DFT results

[r2SCAN-D4//ωB97X-D3(BJ)] the gas-phase ion-pair formation e⁻ + GeHBr3 → GeHBr2⁺ + Br⁻ + e⁻ (remark: not checked against measurements): minimum energy thermochemically required for the reaction at 0 K = 7.93 eV
[HSE06 ΔSCF on r2SCAN+rVV10 geometries] hydroxylated (-111) face of monoclinic-phase HfO2 bearing 2.3 terminal and 2.3 bridging OH groups per square nanometer, F atom (bonded to B, and to Hf of the surface; one of 2 alike) of intact adsorbed BF3, 0.76 nm⁻² coverage (remark: not checked against measurements): F 1s core-level shift (CLS) from the line of F bound to B in gas-phase BF3 = -3.25 eV